According to PBEsol, MgCu2SnSe4 (P-42m) has a formation energy of -0.49 eV/atom.
At the LDA level, Co2CuPtNi2Si6 (Pm) (1 + 1 superlattice) (remark: doubtful: it includes the strain energy of another functional's geometry) shows a formation energy of -0.39 eV/atom.
At the r²SCAN level, Li3AgH4S4 (P2) shows a formation energy of -0.70 eV/atom.
According to PBEsol, TiZnMg2 (P4/mmm) has a formation energy of 0.04 eV/atom.
At the TM level, Ta2Pd (I4/mcm) (remark: doubtful: it includes the strain energy of another functional's geometry) shows a formation energy of -0.07 eV/atom.
At the MACE-MPA-0 (machine-learned potential) level, VCrPt2 (P4/mmm) (3 + 3 superlattice) shows a formation energy of -0.36 eV/atom.
At the LDA level, Ba2FeRuO6 (Fm-3m) (remark: doubtful: it includes the strain energy of another functional's geometry) shows a formation energy of -2.35 eV/atom.
According to PET-OMat-S (machine-learned potential), WCo4Cu (F-43m) has a formation energy of 0.12 eV/atom.
At the PBEsol level, Ru3Ir (P63/mmc) shows a formation energy of -0.05 eV/atom.
According to rSCAN, AgBi (Pmma) (remark: doubtful: it includes the strain energy of another functional's geometry) has a formation energy of 0.11 eV/atom.
As measured, Gd2O3 (Ia-3) has a formation enthalpy of -1819.6 kJ/mol (298.15 K). At the PBEsol level, A-type Gd2O3 shows a formation energy of -3.56 eV/atom.
According to PBEsol, Zr3Ta3Ir2 (R32) has a formation energy of -0.42 eV/atom.
According to TM, tetragonal scheelite BiVO4 has a formation energy of -2.05 eV/atom.
According to r²SCAN, AgGaSeS (Pmm2) (3 + 3 superlattice) has a formation energy of -0.56 eV/atom.
At the r2SCAN+SOC level, TaAsP (Cm) shows a formation energy of -0.63 eV/atom.
According to AM05, ZrSe (Cmcm) (remark: doubtful: it includes the strain energy of another functional's geometry) has a formation energy of -1.38 eV/atom.
According to MACE-MPA-0 (machine-learned potential), 2H-AuAlO2 (P63/mmc) has a formation energy of -1.72 eV/atom.
According to r²SCAN, RhPt2AlGa (Cmmm) (1 + 1 superlattice) has a formation energy of -0.78 eV/atom.
According to HSE06, Ta4W2TiAl (P4/mmm) (2 + 2 superlattice) has a formation energy of -0.08 eV/atom.
According to rSCAN, PbSiGe6C2 (Imm2) (1 + 1 superlattice) (remark: doubtful: it includes the strain energy of another functional's geometry) has a formation energy of 0.49 eV/atom.
According to HSE06, Cu2C2N2SeS (P3m1) (1 + 1 superlattice) has a formation energy of 0.14 eV/atom.
According to PBEsol, Hf4WRu (P4/mmm) has a formation energy of -0.16 eV/atom.
According to r2SCAN+rVV10, HfPd2Cu (P4/mmm) (remark: doubtful: it includes the strain energy of another functional's geometry) has a formation energy of -0.51 eV/atom.
According to PBEsol, Ta2SiGe3 (Amm2) has a formation energy of -0.32 eV/atom.